crystal, symmetry, case, functional, remark, total net spin on nitrogen atoms [electrons], total net spin on antimony atoms [electrons], total net spin on silicon atoms [electrons]
β-Si3N4, P63/m, "Sb on N's site, charge -1, spin 1/2, on the N site with 3 Si at a mean 1.74 Å, about Cs symmetry", r²SCAN on HSE06 geometries, this charge is never the stable one, 0.38, 0.00, 0.62